DFT results

DFT-r2SCAN predicts that TaW2C2N (space group Amm2) has a magnetic moment of 0.00 μB per atom.